Crystal  Space group  Case  Method  Calculated electronic band gap [eV]
monoclinic AsS2  P21  -  DD-r2SCANH  2.17
monoclinic BeCd5S4Se2  Cm  -  HSE06 hybrid DFT  2.09
orthorhombic Ba2PtAu  Amm2  under 3 GPa  N12  0.00
monoclinic ordered Hg0.25Zn0.5Cd0.25S0.25Se0.75  Cm  -  mBJ  1.58